DFT results

With revTPSS, we obtain for orthorhombic ordered NbW0.5Mo1.5 [Cmm2, #35] a calculated band-gap energy of 0.00 eV. Calculations on orthorhombic ordered YCo2Al0.5Ga1.5 [Amm2, #38] with r2SCAN yield a volume per atom of 15.9 Å^3/atom.